Simulation summary

transition-state theory on r2SCAN+rVV10 gives the reaction [CH3O3S]* + Mo(CO)6 → [CH3O3S]Mo(CO)5* + CO at a full inhibitor layer of methanesulfonic acid (bound by MeSO3H + OH* → CH3SO3* + H2O; 3.4 per nm²) on amorphous SiO2 with 4.1 OH per nm² (1.45 nm² cell, gas at 10 Pa) (remark: not checked against measurements; one patch of a glass that a learned potential made; the slab has a lower form; with estimated vibrations) a log10 of the first-order rate constant for desorption of the gaseous product in s⁻¹ at 250 °C of 12.7 and a log10 of the reactive uptake coefficient at 250 °C of -13.1.

transition-state theory on optB88-vdW//r2SCAN+rVV10 predicts that the reaction O-H* + AlMe2(OiPr) → O-AlMe2* + iPrOH (AlMe2(OiPr) = isopropoxodimethylaluminium) on amorphous Al$_2$O$_3$ with 7.2×10¹⁴ OH/cm² (1.11 nm² cell, gas at 10 Pa) (remark: not checked against measurements; includes a surface proton's move; one patch of a glass that a learned potential made; the slab has a lower form; with estimated vibrations) has a log10 of the first-order rate constant for desorption of the gaseous product in s⁻¹ at 250 °C of 12.3.

transition-state theory on ωB97M-V//r2SCAN+rVV10 gives the reaction N-H* + Si2H6 → N-SiH3* + SiH4 on amorphous Si$_3$N$_4$, surface groups: 4.3 NH$_2$/nm² + 4.3 NH/nm² (1.16 nm² cell, gas at 10 Pa) (remark: not checked against measurements; its edge-sharing tetrahedra may be unusually reactive; one patch of a glass that a learned potential made; the slab has a lower form; with estimated vibrations) a log10 of the first-order rate constant for desorption of the gaseous product in s⁻¹ at 250 °C of 12.8.

transition-state theory on r2SCAN+rVV10 predicts that the reaction C4H12NOSi* + H* → C4H13NOSi at a full inhibitor layer of bis(dimethylamino)dimethylsilane (bound by SiMe2(NMe2)2 + H* → SiC4H12N* + C2H7N; 1.7 per nm²) on amorphous HfO$_2$ with 6.7×10¹⁴ OH/cm² (1.19 nm² cell) (remark: this method missed its lab check on layers' densities and losses; one patch of a glass that a learned potential made) has a log10 of the first-order rate constant for desorption of the gaseous product in s⁻¹ at 250 °C of 5.0.

transition-state theory on rev-vdW-DF2//r2SCAN+rVV10 predicts that the reaction Si-H* + BuSH → Si-SBu* + H2 (BuSH = butanethiol) on Si$_{0.5}$Ge$_{0.5}$(100)-(2×1):H (1 H per dimer atom) (1.22 nm² cell, gas at 10 Pa) (remark: not checked against measurements; one random arrangement of the alloy) has a log10 of the first-order rate constant for desorption of the gaseous product in s⁻¹ at 250 °C of 12.3.

transition-state theory on optB88-vdW//r2SCAN+rVV10 predicts that the reaction Mo(CO)6 → Mo(CO)5* + CO on wurtzite CoO(0001) with 5.7 bridging OH per nm² (a model of native cobalt oxide) (1.40 nm² cell, gas at 10 Pa) (remark: not checked against measurements; this method nearly closes the oxide's gap) has a log10 of the first-order rate constant for desorption of the gaseous product in s⁻¹ at 250 °C of 11.8.

transition-state theory on optB88-vdW//r2SCAN+rVV10 predicts that the reaction O-H* + MoO2Cl2 → O-MoO2Cl* + HCl at a full inhibitor layer of acetic acid (bound by AcOH + OH* → C2H3O2* + H2O; 3.4 per nm²) on a-WO$_3$ surface (4.1 OH nm⁻²) representing the native oxide of tungsten (1.46 nm² cell, gas at 10 Pa) (remark: not checked against measurements; one patch of a glass that a learned potential made; with estimated vibrations) has a log10 of the first-order rate constant for desorption of the gaseous product in s⁻¹ at 400 °C of 13.1.

transition-state theory on optB88-vdW//r2SCAN+rVV10 predicts that the reaction Mo(CO)5* + H2 → Mo(CO)4(H2)* + CO on Si(100)-(2×1), with one H on each dimer atom, carrying the product of Mo(CO)6 → Mo(CO)5* + CO (1.18 nm² cell, gas at 10 Pa) (remark: not checked against measurements) has a log10 of the first-order rate constant for desorption of the gaseous product in s⁻¹ at 250 °C of 13.0.

transition-state theory on r2SCAN+rVV10 predicts that the reaction C4H12NSi* + H2 → C4H13NSi + H* at a full inhibitor layer of bis(dimethylamino)dimethylsilane (bound by SiMe2(NMe2)2 → SiC4H12N* + C2H6N*; 1.1 per nm²) on bare TiN(100) (1.78 nm² cell, gas at 10 Pa) (remark: this method missed its lab check on layers' densities and losses; its electronic state is in doubt; other bonds change too) has a log10 of the first-order rate constant for desorption of the gaseous product in s⁻¹ at 250 °C of 7.8 and a log10 of the reactive uptake coefficient at 250 °C of -25.4.

transition-state theory on HSE06-D3(BJ)//r2SCAN+rVV10 gives the reaction Ge-H* + SiH4 → Ge-SiH3* + H2 on Ge(100) (2×1) reconstructed surface with every dimer atom capped by one H (1.28 nm² cell, gas at 10 Pa) (remark: not checked against measurements; other bonds change too) a log10 of the first-order rate constant for desorption of the gaseous product in s⁻¹ at 250 °C of 12.0.

transition-state theory on optB88-vdW//r2SCAN+rVV10 predicts that the reaction [C4H9S]* + MoCl5 → Cl* + [C4H9S]MoCl4 at a full inhibitor layer of butanethiol (bound by BuSH + OH* → C4H9S* + H2O; 3.1 per nm²) on amorphous Ta$_2$O$_5$ with 4.7×10¹⁴ OH/cm² (1.27 nm² cell, gas at 10 Pa) (remark: not checked against measurements; in the adsorbed product the ligand only bridges to the surface; one patch of a glass that a learned potential made; the separated products may be too high; the slab has a lower form; with estimated vibrations) has a log10 of the first-order rate constant for desorption of the gaseous product in s⁻¹ at 400 °C of 12.5.